DFT results

According to r2SCAN+rVV10, the reaction [C6H6N]* + MoF6 → F* + [C6H6N]MoF5* at a full inhibitor layer of aniline (bound by aniline → C6H6N* + ½ H2; 2.6 per nm²) on bare Mo(110) (1.54 nm² cell) (remark: not checked against measurements) has a transition-state energy (relative to the separated reactants) of -1.41 eV and a reaction energy (from the separated reactants to the adsorbed products) of -1.72 eV.
At the ωB97M-V//r2SCAN+rVV10 level, the reaction Ru(EtCp)2 → RuC14H17* + H* (Ru(EtCp)2 = bis(ethylcyclopentadienyl)ruthenium) at a full inhibitor layer of butanethiol (bound by BuSH → C4H9S* + H*; 0.7 per nm²) on amorphous SiO2 after drying, with exposed, strained Si and a free OH coverage of 1.4 per nm² (surface cell area 1.45 nm²) (remark: not checked against measurements; from a constrained structure, not a true saddle; one patch of a glass that a learned potential made; the slab has a lower form) shows a transition-state energy (relative to the separated reactants) of 1.23 eV and an activation barrier (from the adsorbed state) of 2.30 eV.